Computed values

Task: estimate the r²SCAN result for Hf replacing Mg in ordered Mg0.125Zn0.875Se (space group F-43m) (an ordered alloy).
Answer: shortest Hf–Se bond length, q = +2 2.53 angstrom, Hf dopant offset from the lattice site at q = +2 0.03 angstrom, shortest Hf–Se bond length, q = +1 2.56 angstrom and Hf dopant offset from the lattice site at q = +1 0.03 angstrom